DFT results

## rhombohedral barium titanate (R3m, #160), substitutional Cu impurity at the Ti site
r2SCAN with HSE06 band edges results
remark: a further charge may be stable; this method missed its lab check
highest stable charge: 0.00 e
lowest stable charge: -3 e

## zinc blende GeSi, substitutional Li impurity at the Ge site
DD-RSH-CAM results
remark: a charge may not be stable; a further charge may be stable
highest stable charge: 1 e
lowest stable charge: -2 e

## bixbyite In2O3 (Ia-3), interstitial Al
r2SCAN with HSE06 band edges results
remark: a further charge may be stable; a lower state may be missing
highest stable charge: 3 e
lowest stable charge: 0.00 e

## 2H-WSe2 (P63/mmc), Cr on W's site
r2SCAN+rVV10 with HSE06 band edges results
remark: a lower state may be missing; this method missed its lab check
highest stable charge: 0.00 e

## monoclinic Al<sub>7</sub>BN<sub>8</sub> (Cm, #8), O in an interstitial position, an ordered alloy
HSE06 results
remark: a lower state may be missing; the guest may have taken a host atom's site; this method missed its lab check
highest stable charge: 2 e

## zinc blende cadmium sulfide (F-43m, #216), substitutional Ta impurity at the Cd site
r2SCAN with HSE06 band edges results
remark: a further charge may be stable
highest stable charge: 3 e
lowest stable charge: 0.00 e

## zircon (ZrSiO<sub>4</sub>), substitutional Sb impurity at the Zr site
DD-RSH-CAM results
remark: this method missed its lab check
highest stable charge: 1 e
lowest stable charge: -1 e

## rhombohedral molybdenum disulfide, P in an interstitial position
DD-RSH-CAM results
remark: a lower state may be missing; a further charge may be stable; this method missed its lab check
highest stable charge: 0.00 e
lowest stable charge: -1 e

## rutile TiO2 (P42/mnm), interstitial N
DD-RSH-CAM results
remark: a lower state may be missing; a further charge may be stable; this method missed its lab check
highest stable charge: 3 e
lowest stable charge: -3 e

## h-boron nitride (P6<sub>3</sub>/mmc, #194), substitutional Re impurity at the B site
HSE06 results
highest stable charge: 2 e

## rhombohedral aluminum fluoride, substitutional Sn impurity at the Al site
r2SCAN with HSE06 band edges results
remark: this method missed its lab check
highest stable charge: 1 e
lowest stable charge: -1 e

## cubic zinc selenide, substitutional La impurity at the Zn site
HSE06 results
remark: this method missed its lab check
highest stable charge: 1 e
lowest stable charge: 0.00 e